Compound & Symmetry & System & Functional & Remark & Result & experimental value \\
\hline
orthorhombic Ta2O5 & Cmmm & P_O (site 3 of 3), 20% P & DFT-PBE & - & lattice constant a 3.865 Å; lattice constant b 15.29 Å; lattice constant c 3.892 Å; mean distance from the doped site to its 2 nearest neighbours 2.447 Å; change in volume per atom 16.28 % & - \\
orthorhombic PdAuSn8 & C222 & - & DFT-r2SCAN & - & volume 24.8 Å³/atom & - \\
Ag2Se & Cmcm & (100) surface, 4.6 Å film & DFT-PBEsol & - & surface energy 0.36 J/m2 & - \\
Sn & P63/mmc & (0001) surface, 7.7 Å film, hydrogen-capped & DFT (LDA) & - & ionization energy 4.70 eV & - \\
MgO & Fm-3m & - & PBE+D3 & - & formation energy -2.79 eV/atom & formation enthalpy = -602 kJ/mol (298 K) \\
Ga3P2As & Imm2 & - & HSE06@PBE & - & theoretical smallest direct gap 2.223 eV & - \\
monoclinic HfTaNb4N6 & Pm & V_N^{0} (next to 1 Hf, 3 Nb and 2 Ta), 24-atom cell, from the pure elements & DFT-r2SCAN & - & formation energy 3.00 eV & - \\
cubic Co3Au & Pm-3m & - & DFT-PBE & - & energy of mixing from Au and Co in the Fm-3m structure 151.9 meV/atom; Poisson's ratio (Hill average) 0.286; longitudinal speed of sound in a polycrystal 5.034 km/s; transverse speed of sound in a polycrystal 2.755 km/s; elastic Debye temperature 391.6 K & - \\
monoclinic Cs2S3 & Cc & P_S (4-fold site), 1 in 18 & HSE06@PBE & - & theoretical widest gap near the Fermi level 1.527 eV; theoretical gap between filled and empty levels 1.527 eV; net spin moment of the cell 1 μB; largest spin moment on one atom 0.197 μB & - \\
rhombohedral W3Cr2MoN6 & R3 & - & PET-OMat-S (machine-learned potential) & doubtful: the cell and its end members may not have kept one structure & energy of mixing from WMoN2 and WCrN2 in the R3 structure 4.560 meV/atom & - \\
kesterite Cu2ZnSiSe4 & - & Zn_Cu^{0} (site 2 of 2), 32-atom cell, from the pure elements & DFT-PBE & doubtful: it includes the strain energy of another functional's geometry & formation energy 0.77 eV & - \\
Si2GeO6 & C222 & - & DFT-r2SCAN & doubtful: it includes the strain energy of another functional's geometry & energy of mixing from SiO2 and GeO2 in the P6222 structure 3.619 meV/atom & - \\
Li3Au & Fm-3m & - & PBE+D3 & - & density of states within about 0.4 eV of the Fermi level 0.331 states/eV per atom & - \\
(11-20)-oriented rhombohedral CsKBr2 surface & R-3m & 5.0 Å film & DFT-HSE06 & - & ionization energy 6.43 eV & - \\
monoclinic Cd10SeSTe8 & Pm & - & Stillinger-Weber (force field) & - & volume 32.3 Å³/atom & - \\
monoclinic Cs4Sn3PbI12 & Pm & - & revPBE & - & theoretical band gap 2.18 eV & - \\
rhombohedral Pb3Cd2S3Te2 & R3m & - & DFT-PBEsol & - & mean electron effective mass 0.20 m_e & - \\
B6P & R-3m & neutral P vacancy, 28-atom cell, P-rich & DFT-r2SCAN & - & formation energy 6.62 eV & - \\
Zn2CdHg3Te6 & Cm & (010) surface, 6.7 Å film & DFT-r2SCAN & - & electron affinity 3.69 eV & - \\
rhombohedral Ag3BiSe3 & R3c & - & PET-OMAD-S+D3(BJ) (machine-learned potential) & - & elastic constant C44 24.11 GPa; highest zone-centre vibration of the computed cell 210.0 cm⁻¹ & - \\
orthorhombic CoCuAl2 & Pmn21 & - & EAM (force field) & doubtful: it relaxed to a cell whose proportions differ from the given one's by over 8% & volume 14.0 Å³/atom & - \\
orthorhombic NbW3S8 & Pmm2 & V_W^{0} (site 2 of 3), 24-atom cell, from the pure elements & SevenNet-0 (machine-learned potential) & doubtful: it includes the strain energy of another functional's geometry & formation energy 4.26 eV & - \\
hexagonal Ti4AlGeC2 & P-6m2 & Si_Ge, 1 in 4 & DFT (LDA) & - & lattice constant a 3.022 Å; lattice constant c 13.13 Å; mean distance from the doped site to its 12 nearest neighbours 2.855 Å; change in volume per atom -0.346 % & - \\
(001)-oriented monoclinic PdNiSi2 surface & P21/m & 5.9 Å film & DFT-r2SCAN & - & work function 4.64 eV & - \\
orthorhombic MgCdHg3S5 & Imm2 & - & DFT-PBEsol & - & volume 24.6 Å³/atom & - \\
(001)-oriented orthorhombic MoCr2Si6 surface & C222 & 19.3 Å film & PET-OMAD-S (machine-learned potential) & - & surface energy 1.92 J/m2 & - \\
CuFeSe2 & P3m1 & - & DFT-PBE & - & lattice constant a 3.918 Å; lattice constant c 6.532 Å; density 5.303 g/cm³; mean distance to the nearest neighbour 2.386 Å; shortest distance between two atoms 2.349 Å & CuFeSe2 (eskebornite, Pm-3m): density = 5.35 g/cm³ (directly measured) \\
tetragonal Mg3Zn2O5 & I4/mmm & Bi_Mg (site 1 of 2), 1 in 15 & DFT-PBEsol & - & lattice constant a 3.022 Å; lattice constant c 21.83 Å; mean distance from the doped site to its 6 nearest neighbours 2.313 Å; change in volume per atom 4.874 % & - \\
monoclinic AlInB6N4P4 & Pm & - & PBE+D3(BJ) & - & formation energy -0.11 eV/atom & - \\
(11-20)-oriented trigonal ScInN2 surface & P3m1 & 5.3 Å film & DFT-PBEsol & doubtful: it includes the strain energy of another functional's geometry & surface energy 1.58 J/m2 & - \\
(10-10)-oriented trigonal Cs2ZrF6 surface & P-3m1 & 10.7 Å film & DFT (LDA) & - & electron affinity 0.77 eV & - \\
Sb4AsTe4Br & Cm & - & vdW-DF-cx & doubtful: the gap is so narrow that the bands may be inverted & mean electron effective mass 0.22 m_e & - \\